Calculated properties

bare (001) surface of monoclinic HfO2, surface Hf atom (bonded to 5 O, and to O of the adsorbate; 0.9 Å below the adsorbate-free surface's top heavy atom) beside intact adsorbed EtOH, 0.95 nm⁻² coverage | HSE06 ΔSCF on r2SCAN+rVV10 geometries (remark: its lab check passed, but had no case like this; the surface is metastable, as it has a lower form; at best metastable, as a reacted form is lower; less sure for a transition metal in a compound) | Hf 4f7/2 BE shift from the substrate signal 0.13 eV
hydrogen-passivated Si(100)-2×1 surface with a single H on every dimer atom, Hf atom (in C12H30HfN3; bonded to 3 N, and to Si of the surface) of the adsorbed product of the step Si-H* + Hf(NEt2)4 → Si-Hf(NEt2)3* + HNEt2, 0.85 nm⁻² coverage | HSE06 ΔSCF on r2SCAN+rVV10 geometries (remark: not checked against measurements; the product may have lower forms; less sure for a transition metal in a compound) | core-level Hf 4f7/2 binding-energy shift (relative to Hf bonded to 4 N in gaseous Hf(NEt2)4) -0.01 eV
α-cristobalite SiO2(101) surface with 4.9 single silanol groups per nm², Hf atom (in C8H21HfN2O; bonded to O and 2 N, and to 2 O of the surface) of the adsorbed product of the step O-Hf(NEt2)3* + H2O → O-Hf(NEt2)2(OH)* + HNEt2 (earlier: Hf(NEt2)4 binds at O-H and loses NEt2 as HNEt2), 0.61 nm⁻² coverage | PBEsol ΔSCF on r2SCAN+rVV10 geometries (remark: not checked against measurements; the product may have lower forms; less sure for a transition metal in a compound) | core-level Hf 4f7/2 binding-energy shift (relative to Hf bonded to 4 N in gaseous Hf(NEt2)4) 1.00 eV
hydroxylated α-Al2O3(0001), with 15.3 bridging OH per nm², Hf atom (bonded to 4 F, and to 3 O of the surface) of intact adsorbed HfF4, coverage 0.73 per nm² | HSE06 ΔSCF on r2SCAN+rVV10 geometries (remark: not checked against measurements; less sure for a transition metal in a compound) | Hf 4f7/2 chemical shift referenced to the hafnium atom bonded to 4 F in the free HfF4 molecule -4.43 eV
(0001) surface of β-Si3N4 with NH2 and NH coverages of 6.0 and 6.0 nm⁻², Hf atom (in C6H18HfN3; bonded to 3 N, and to 2 N of the surface) of the adsorbed product of the step N-Hf(NEtMe)3* + NH3 → N-Hf(NH2)(NEtMe)2* + HNEtMe (earlier: Hf(NEtMe)4 binds at N-H and loses NEtMe as HNEtMe), 0.67 nm⁻² coverage | PBEsol ΔSCF on r2SCAN+rVV10 geometries (remark: not checked against measurements; the product may have lower forms; less sure for a transition metal in a compound) | ΔBE(Hf 4f7/2) vs. Hf bonded to 4 N in Hf(NEtMe)4(g) -1.03 eV